At the HSE06 level, Ta4V5 (I4/mmm) shows a formation energy of 0.03 eV per atom. According to rev-vdW-DF2, V2MoSe6 (P-6m2) has a volume of 20.8 Å³ per atom.